Calculated properties

compound & case & theory & remark & result \\
\hline
H_i near the interfaces of the Hf$_{0.5}$Zr$_{0.5}$O$_2$/SiO$_2$/Si(001) stack & 3.1 Å into the amorphous Hf0.5Zr0.5O2 from interface 2, the first interface of SiO2 with Hf0.5Zr0.5O2, bonded to 1 O at charge +1, bonded to 2 Hf + 1 Zr at charge -1 & DFT-r2SCAN & one site in one model; the H stays a proton, with its electrons on the stack's own atoms; the same calculation in HSE06 missed its lab check & spacing of the (q/q−1) and (q+1/q) charge transition levels, U_eff = ε(q/q−1) − ε(q+1/q), at q = 0 -0.92 eV \\
H_i near the interfaces of the HfO$_2$/SiO$_2$/Si(110) stack & Δz = 0.6 Å into Si from interface 1 (top (110) face, Si against SiO$_2$), 1 Si bonded in the +1 state, 1 Si in the -1 state & DFT-HSE06 & one site in one model; its depth differs with its charge; this method missed its lab check & spacing of the (q/q−1) and (q+1/q) charge transition levels, U_eff = ε(q/q−1) − ε(q+1/q), at q = 0 -0.73 eV \\
Si_Hf near the interface of amorphous SiO$_2$ capped with orthorhombic Hf$_{0.5}$Zr$_{0.5}$O$_2$(100) & depth 6.3 Å in o-Hf$_{0.5}$Zr$_{0.5}$O$_2$ (from interface 1), 7-fold O-coordinated site & TASK & one site in one model; involves a charge at which the stack's own anions bond to each other; the same calculation in HSE06 missed its lab check & spacing of the (q/q−1) and (q+1/q) charge transition levels, U_eff = ε(q/q−1) − ε(q+1/q), at q = +1 0.07 eV \\
oxygen vacancy (V_O) in the vicinity of the Al$_2$SiO$_5$/GaN(0001) interface & 1.1 Å deep in amorphous Al$_2$SiO$_5$, from the N-face GaN(000-1) interface (no. 2), at a site with bonds to 2 Al and 1 Si & HISS & one site in one model; a lower structure may be missing; the same calculation in HSE06 missed its lab check & spacing of the (q/q−1) and (q+1/q) charge transition levels, U_eff = ε(q/q−1) − ε(q+1/q), at q = +1 -1.31 eV \\
an In vacancy near the interface of Al2O3 on cation-terminated In0.5Ga0.5As(001) & 9.3 Å into the In0.5Ga0.5As from interface 2, the lower cation-terminated (001) face of In0.5Ga0.5As against Al2O3, at a site bonded to 4 As & HISS & one site in one model; the same calculation in HSE06 missed its lab check & spacing of the (q/q−1) and (q+1/q) charge transition levels, U_eff = ε(q/q−1) − ε(q+1/q), at q = -2 0.31 eV \\
a Ga vacancy near the interface of Si3N4 on the polar faces of Al0.25Ga0.75N & 5.8 Å into the Al0.25Ga0.75N from interface 1, the metal face, (0001), of Al0.25Ga0.75N against Si3N4, at a site bonded to 4 N & DFT-HSE06 & one site in one model; the defect moves or rebonds away from this site; this method missed its lab check & spacing of the (q/q−1) and (q+1/q) charge transition levels, U_eff = ε(q/q−1) − ε(q+1/q), at q = +3 1.11 eV; spacing of the (q/q−1) and (q+1/q) charge transition levels, U_eff = ε(q/q−1) − ε(q+1/q), at q = +2 -0.11 eV; spacing of the (q/q−1) and (q+1/q) charge transition levels, U_eff = ε(q/q−1) − ε(q+1/q), at q = +1 -0.01 eV; spacing of the (q/q−1) and (q+1/q) charge transition levels, U_eff = ε(q/q−1) − ε(q+1/q), at q = 0 0.51 eV \\
In vacancy near the interface of pseudomorphic In$_{0.5}$Ga$_{0.5}$As on InP(001) & z = 0.8 Å into InP, with z = 0 at interface 1, site surrounded by 2 As and 2 P nearest neighbours & HISS & one site in one model; a broken-symmetry spin state; the same calculation in HSE06 missed its lab check & spacing of the (q/q−1) and (q+1/q) charge transition levels, U_eff = ε(q/q−1) − ε(q+1/q), at q = -2 0.31 eV \\
interstitial O near the a-HfO$_2$/a-Al$_2$O$_3$ interface & in amorphous HfO$_2$, 1.8 Å away from interface 1, relaxed coordination 2 × Al + 1 × O in charge state +2 and 4 × Al in charge state -2 & DFT-r2SCAN & one site in one model; the defect moves or rebonds away from this site; not converged with the cell's size; its depth differs with its charge; the same calculation in HSE06 missed its lab check & spacing of the (q/q−1) and (q+1/q) charge transition levels, U_eff = ε(q/q−1) − ε(q+1/q), at q = 0 1.37 eV; spacing of the (q/q−1) and (q+1/q) charge transition levels, U_eff = ε(q/q−1) − ε(q+1/q), at q = -1 -0.54 eV \\
O interstitial near where Al$_2$O$_3$ meets the (0001) face of GaN & 5.9 Å into the GaN from interface 1, the Ga face, (0001), of GaN against Al2O3, bonded to 4 Ga at charge +2, bonded to 3 Ga + 1 N at charge 0 & DFT-r2SCAN & one site in one model; includes a wider rearrangement of the stack; the defect moves or rebonds away from this site; the same calculation in HSE06 missed its lab check & spacing of the (q/q−1) and (q+1/q) charge transition levels, U_eff = ε(q/q−1) − ε(q+1/q), at q = +1 0.08 eV \\
Al vacancy near the interface of SiO$_2$ on the polar faces of Al$_{0.25}$Ga$_{0.75}$N & 1.4 Å inside Al$_{0.25}$Ga$_{0.75}$N from its N-polar (000-1) interface with SiO$_2$ (interface 2), bonded to 4 N & HISS & one site in one model; the same calculation in HSE06 missed its lab check & spacing of the (q/q−1) and (q+1/q) charge transition levels, U_eff = ε(q/q−1) − ε(q+1/q), at q = -2 0.99 eV \\
interstitially incorporated O close to where an amorphous Al$_2$O$_3$ film meets bixbyite-phase In$_2$O$_3$(001) & in amorphous Al$_2$O$_3$, 0.4 Å away from interface 2, relaxed coordination 2 × Al + 1 × In in charge state +2 and 4 × Al in charge state -2 & DFT-HSE06 & one site in one model; the defect moves or rebonds away from this site; its depth differs with its charge; a lower state of another sort isn't counted; this method missed its lab check & spacing of the (q/q−1) and (q+1/q) charge transition levels, U_eff = ε(q/q−1) − ε(q+1/q), at q = +1 0.58 eV \\
O vacancy in the interfacial region of orthorhombic HfO$_2$(100) on amorphous SiO$_2$ & layer: amorphous SiO$_2$, distance from interface 1: 5.7 Å, bonded atoms: 2 Si & DFT-HSE06 & one site in one model; includes a wider rearrangement of the stack; not converged with the cell's size; this method missed its lab check & spacing of the (q/q−1) and (q+1/q) charge transition levels, U_eff = ε(q/q−1) − ε(q+1/q), at q = 0 3.76 eV; spacing of the (q/q−1) and (q+1/q) charge transition levels, U_eff = ε(q/q−1) − ε(q+1/q), at q = -1 -0.65 eV \\
interstitial H defect in the near-interface region of a SiO$_2$/4H-SiC(1-100) stack & 1.8 Å deep in the amorphous SiO$_2$ measured from interface #2, number of O bonds 1 for charge +1 e and 1 for charge -1 e & TASK & one site in one model; involves a charge that breaks a bond of the interface's own; the H stays a proton, with its electrons on the stack's own atoms; the same calculation in HSE06 missed its lab check & spacing of the (q/q−1) and (q+1/q) charge transition levels, U_eff = ε(q/q−1) − ε(q+1/q), at q = 0 0.89 eV \\
interstitial O near the a-Al$_2$O$_3$/a-InGaZn$_4$O$_7$ interface & 4.4 Å deep in the amorphous Al$_2$O$_3$ measured from interface #1, number of Al bonds 3 for charge +2 e and 4 for charge -2 e & DFT-HSE06 & one site in one model; the defect moves or rebonds away from this site; this method missed its lab check & spacing of the (q/q−1) and (q+1/q) charge transition levels, U_eff = ε(q/q−1) − ε(q+1/q), at q = -1 -1.49 eV \\
O at an interstitial site in amorphous In-Ga-Zn oxide (In:Ga:Zn = 2:3:1 at. ratio) & where the defect of charge 0 is a peroxide species, first O coordinated to Ga at 2.09 Å and In at 2.26 and 2.42 Å, second to In at 2.18 and 2.28 Å & DFT-HSE06 & a learned potential made the glass; not checked against measurements, and a related check on crystals missed; a single hole may be bound too weakly; one site in one model; includes a lasting rearrangement of the glass; a lower form of another sort isn't counted & U_eff -0.96 eV \\
O at an interstitial site in amorphous In-Ga-Zn oxide (In:Ga:Zn = 2:1:2 at. ratio) & at a site where it rests at charge 0 as a peroxide ion, with O bonded to Ga at 1.97 Å, In at 2.24 Å, and O bonded to Zn at 1.98 Å, Zn at 2.00 Å, Zn at 2.43 Å & DD-PBE0 & a learned potential made the glass; not checked against measurements, and a related check on crystals missed; a single hole may be bound too weakly; one site in one model; a lower form exists; includes a lasting rearrangement of the glass & U_eff -0.86 eV \\